{"compound": "Zr₂Pt₃Se₁₀", "space_group": "P3̄m1, no. 164", "system": "substitutional chlorine impurity at the selenium site (ClSe) (site 4 of 5), site fraction 1/30", "method": "rVV10", "density of states within about 0.4 eV of the Fermi energy [states/eV per atom]": 0.245}
{"compound": "ScAg₃Al₂", "space_group": "P6₃/mmc, no. 194", "system": "neutral carbon interstitial defect (Cᵢ), supercell of 36 atoms", "method": "LDA", "density of states within about 0.4 eV of the Fermi energy [states/eV per atom]": 0.393}
{"compound": "D019 WCo₃", "system": "substitutional titanium impurity at the tungsten site (TiW), site fraction 1/6", "method": "BLYP", "density of states within about 0.4 eV of the Fermi energy [states/eV per atom]": 0.879, "spin polarization near EF [%]": -5.11, "total magnetic moment per cell [μ_B]": 5.123, "highest spin moment of any atom [μ_B]": 0.349}
{"compound": "Ti3Ta4NbC4", "space_group": "P3m1", "system": "Zr substituting for Nb, 1 in 4", "method": "GGA-PBEsol", "density of states within about 0.4 eV of the Fermi energy [states/eV per atom]": 0.696}
{"compound": "TiAl₂", "space_group": "P6₃/mmc, no. 194", "method": "r2SCAN+rVV10", "density of states within about 0.4 eV of the Fermi energy [states/eV per atom]": 0.433}
{"compound": "EuRhAl₄SiGe", "space_group": "I4/mmm, no. 139", "method": "r²SCAN", "density of states within about 0.4 eV of the Fermi energy [states/eV per atom]": 0.472, "spin polarization near EF [%]": 55.69, "highest spin moment of any atom [μ_B]": 6.472}
{"compound": "La2Pd6B", "space_group": "P-3m1", "system": "neutral B interstitial, 27-atom cell", "method": "HSE", "density of states within about 0.4 eV of the Fermi energy [states/eV per atom]": 0.204}
{"compound": "TiAu2", "space_group": "I4/mmm", "system": "Bi substituting for Ti, 1 in 9", "method": "OFR2", "density of states within about 0.4 eV of the Fermi energy [states/eV per atom]": 0.545, "spin polarization near EF [%]": 37.38, "total magnetic moment per cell [μ_B]": 4.271, "highest spin moment of any atom [μ_B]": 0.514}
{"compound": "MgTi", "space_group": "P4/nmm, no. 129", "method": "GGA-PBEsol", "density of states within about 0.4 eV of the Fermi energy [states/eV per atom]": 0.683}
{"compound": "AgInSe₂", "space_group": "P3m1, no. 156", "system": "substitutional phosphorus impurity at the selenium site (PSe) (next to 3 Ag and 1 In), site fraction 1/18", "method": "GGA-PBEsol", "density of states within about 0.4 eV of the Fermi energy [states/eV per atom]": 0.195}
{"compound": "LaNb₂Al₄", "space_group": "I4/mmm, no. 139", "system": "substitutional vanadium impurity at the niobium site, site fraction 1/8", "method": "GGA-PBEsol", "density of states within about 0.4 eV of the Fermi energy [states/eV per atom]": 0.720}
{"compound": "ordered Sn₀.₅Ge₀.₅", "space_group": "R3m, no. 160", "method": "SOGGA", "density of states within about 0.4 eV of the Fermi energy [states/eV per atom]": 0.078}
{"compound": "Fe₂Si", "space_group": "P3̄m1, no. 164", "system": "substitutional copper impurity at the iron site (CuFe) (next to 3 Fe and 5 Si), site fraction 1/24", "method": "HSE", "density of states within about 0.4 eV of the Fermi energy [states/eV per atom]": 0.346, "spin polarization near EF [%]": -27.09, "total magnetic moment per cell [μ_B]": 53.09, "highest spin moment of any atom [μ_B]": 3.008}
{"compound": "ordered Zr₀.₃₇₅Ti₀.₆₂₅N", "space_group": "R3̄m, no. 166", "system": "substitutional carbon impurity at the nitrogen site (CN) (site 3 of 4), 12.5% C doping", "method": "optB88-vdW", "density of states within about 0.4 eV of the Fermi energy [states/eV per atom]": 0.381}
{"compound": "Sr₂Au₃Sn₄Ge", "space_group": "P4̄m2, no. 115", "system": "neutral germanium-on-gold antisite defect (GeAu) (5-fold site), supercell of 30 atoms", "method": "GGA-PBEsol", "density of states within about 0.4 eV of the Fermi energy [states/eV per atom]": 0.347}
{"compound": "famatinite Cu₃SbS₄", "space_group": "I4̄2m, no. 121", "system": "substitutional magnesium impurity at the copper site (MgCu) (site 2 of 2), site fraction 1/12", "method": "GGA-PBEsol", "density of states within about 0.4 eV of the Fermi energy [states/eV per atom]": 0.343}
{"compound": "K₃TiTa₂O₉", "space_group": "P3̄m1, no. 164", "method": "r²SCAN", "density of states within about 0.4 eV of the Fermi energy [states/eV per atom]": 0.373}
{"compound": "Pt2Se3Te", "space_group": "P1", "method": "optB88-vdW", "density of states within about 0.4 eV of the Fermi energy [states/eV per atom]": 0.302}
{"compound": "HfAg₈", "space_group": "I4/mmm, no. 139", "method": "LDA", "density of states within about 0.4 eV of the Fermi energy [states/eV per atom]": 0.537}
{"compound": "Li₅Y₃", "space_group": "Amm2, no. 38", "method": "GGA-PBEsol", "density of states within about 0.4 eV of the Fermi energy [states/eV per atom]": 1.062, "G_Hill [GPa]": 13.98, "Young's modulus E in the Hill approximation [GPa]": 35.32, "max. Γ phonon freq. (computed cell) [1/cm]": 343.4, "Hill-averaged Poisson ratio": 0.263, "polycrystalline longitudinal sound velocity [km/s]": 4.103}
{"compound": "Mg₆AlO₈", "space_group": "Fm3̄m, no. 225", "method": "AM05", "density of states within about 0.4 eV of the Fermi energy [states/eV per atom]": 0.568}
{"compound": "NbAu₂Zn₃", "space_group": "P4/mmm, no. 123", "method": "r2SCAN-L", "density of states within about 0.4 eV of the Fermi energy [states/eV per atom]": 0.400}
{"compound": "MgPd4Zn2Ga", "space_group": "P4/mmm", "method": "v2-sregTM", "density of states within about 0.4 eV of the Fermi energy [states/eV per atom]": 0.308}
{"compound": "TiRhPdGa", "space_group": "I4̄m2, no. 119", "system": "neutral vacant gallium site (VGa), supercell of 32 atoms", "method": "GGA-PBEsol", "remark": "doubtful: the average over energy may be far from the value at the Fermi level itself, and can even change the other way", "density of states within about 0.4 eV of the Fermi energy [states/eV per atom]": 0.468}